DFT results

We ran HSE06 on P_Se (3-fold site) in rhombohedral SrMo6Se8 (No. 148) (1/16 substitution) and found that its substitution energy is 1.2 eV.
When F substituting for O in La6Sn2NO (Fm-3m) (1 in 4) is calculated with SevenNet-l3i5 (machine-learned potential), the substitution energy is 0.3 eV.
When Sn_Bi (8-fold site) in orthorhombic BaCaZnBi2 (No. 36) (1/12 substitution) is calculated with r2SCAN+SOC (remark: doubtful: it includes the strain energy of another functional's geometry), the substitution energy is 0.6 eV.
We ran MACE-MPA-0 (machine-learned potential) on Ti_V in tetragonal ZrVGe (No. 139) (1/10 substitution) and found that its substitution energy is -0.4 eV.
We ran r2SCAN+D3(BJ) on Sb substituting for Se (2-fold site) in PtTeSe4 (C2/m) (1 in 24) (remark: doubtful: it includes the strain energy of another functional's geometry) and found that its substitution energy is -0.2 eV.
When Cu_Pt in tetragonal Zr4PtAg (No. 123) (1/4 substitution) is calculated with r2SCAN, the substitution energy is 1.9 eV.
We ran HSE06 on Zr_Ti in tetragonal Ti2TaSn (No. 131) (1/16 substitution) (remark: doubtful: it includes the strain energy of another functional's geometry) and found that its substitution energy is 0.0 eV.
When Br_Te (next to 3 Al) in trigonal Ga3AlTeSe3 (No. 156) (1/6 substitution) is calculated with r2SCAN+D3(BJ), the substitution energy is 0.5 eV.
We ran PBEsol on Sn_Ga in tetragonal Sc2ZnGa (No. 123) (1/8 substitution) and found that its substitution energy is 0.1 eV.
When sodium at the scandium position in cubic Sc4C3 (I-43d) (1 in every 16 substituted) is calculated with HSE06 (remark: doubtful: it includes the strain energy of another functional's geometry), the substitution energy is 5.2 eV.
We ran r2SCAN+rVV10 on Re_Mn in hexagonal Mn3Al10 (No. 194) (1/6 substitution) and found that its substitution energy is 0.0 eV.
When Ag substituting for Mn (next to 1 Fe, 1 Mn, 8 Ni and 2 Pt) in Mn2Fe3Pt3Ni8 (Pm) (1 in 4) is calculated with PBEsol, the substitution energy is 0.8 eV.
We ran r2SCAN on I substituting for Te (next to 4 Ge and 2 Sn) in Sn3Ge3Se4Te2 (Cm) (1 in 6) (remark: doubtful) and found that its substitution energy is 0.7 eV.
When O_N (next to 4 In) in rhombohedral In4GaAlN6 (No. 146) (1/12 substitution) is calculated with SOGGA (remark: doubtful: it includes the strain energy of another functional's geometry), the substitution energy is -2.1 eV.
When N substituting for C in Ti2CO (I41/amd) (1 in 8) is calculated with OFR2 (remark: doubtful: it includes the strain energy of another functional's geometry), the substitution energy is -1.5 eV.
We ran optB86b-vdW on Zr_Hf in tetragonal HfTiNiSi2 (No. 119) (1/5 substitution) (remark: doubtful: it includes the strain energy of another functional's geometry) and found that its substitution energy is -0.3 eV.
When Zn_Co (next to 8 Co and 4 Rh) in tetragonal Rh4Co5 (No. 139) (1/15 substitution) is calculated with r2SCAN, the substitution energy is -0.2 eV.
When Fe_Pt in orthorhombic HfPtSi (No. 62) (1/8 substitution) is calculated with r2SCAN, the substitution energy is 1.5 eV.
We ran r2SCAN+SOC on Cu_Ir (14-fold site) in tetragonal RuIr2NiAl4 (No. 99) (1/8 substitution) and found that its substitution energy is 1.8 eV.
When C_N (site 2 of 3) in α-P3N5 (No. 15) (1/20 substitution) is calculated with MACE-MPA-0 (machine-learned potential), the substitution energy is 3.6 eV.
When Sn_Ga (4-fold site) in orthorhombic Sr2Rh4ZnGa3 (No. 21) (1/9 substitution) is calculated with BEEF-vdW, the substitution energy is 0.1 eV.
When Co_Pd in orthorhombic BaPdZn2 (No. 63) (1/8 substitution) is calculated with HSE06, the substitution energy is 2.9 eV.
We ran HSE06 on Bi_Si (next to 1 Ir, 4 Ni and 4 Pd) in tetragonal IrPdNi2Si2 (No. 99) (1/8 substitution) (remark: doubtful: it includes the strain energy of another functional's geometry) and found that its substitution energy is 2.8 eV.
We ran r2SCAN+SOC on Hg_Al in hexagonal Al2C (No. 194) (1/36 substitution) and found that its substitution energy is 2.2 eV.